DFT results

Al3NP2 in Imm2 was studied in PBEsol (remark: doubtful: the gap is so narrow that the bands may be inverted), where its CBM effective mass equals 0.34 mₑ.
monoclinic AgCNS (sheared by +3% between the [010] and [100] axes) was studied in HSE06, where its calculated minimum direct band gap equals 3.934 eV, its strain-induced change in total energy equals 0.442 meV per atom and its tangential stress equals 0.262 GPa.
Within WC, WZ InP (ε_biax = -0.8% in the (11-20) plane) is found to have a strain-induced change in total energy of 1.302 meV per atom and an average in-plane stress (tensile positive) of -1.013 GPa.
Within r2SCAN, TiNbP2 in #160 is found to have a volume of 15.8 Å³/atom.
TiPtAu in #129 was studied in vdW-DF2, where its density of states within about 0.2 eV of the Fermi energy equals 0.542 states/eV per atom.
Within LAK, NbNiGe in #129 is found to have a volume of 14.8 Å³/atom.
LaZnSi in P-6m2 (+1% biaxial strain in the (0001) plane) was studied in PET-OMAD-S (machine-learned potential) (remark: without LO-TO splitting), where its ω_max(Γ) equals 306 cm^-1.
Within LDA, KSr2O6I in R-3 (+0.75% biaxial strain in the (11-20) plane) (remark: doubtful: the cells may differ in a second way, such as a distortion that only some of them made, so their differences needn't come from the stated change) is found to have a calculated minimum direct band gap of 2.459 eV.
Cu2GeSSe2 in #44 was studied in PBEsol, where its θ_D from the mean sound velocity equals 284.5 K.
Within PBEsol, Ba2SrY in #65 is found to have a heat of formation of 0.15 eV per atom.
Within r2SCAN, Mn2FeIn in #123 (remark: doubtful: it relaxed to a cell whose proportions differ from the given one's by over 8%) is found to have a net magnetic moment μ of 2.56 μB per atom.
Within HSE06, La2CoRh2Ni in #12 is found to have a heat of formation of -0.37 eV per atom.
Within HSE06, Sr2PtO4 in #74 is found to have a calculated band gap of 2.62 eV.
Within PET-OMat-S (machine-learned potential), Ta3PtB4 in Pmmm is found to have a B_0 of 266 GPa.
MnCo5Pt2 in I4/mmm was studied in optB86b-vdW, where its calculated band gap equals 0.00 eV.
Within HSE06+D3(BJ), Zr2SnS2Se4 in P3m1 (-1.2% uniaxial strain along [11-20]) is found to have a volume of 22.9 Å³/atom.